Computed values

Ta5Ga in Cmmm
functional: r²SCAN
ρλ product along the least favorable axis: 16.3 ×10⁻¹⁶ Ω m²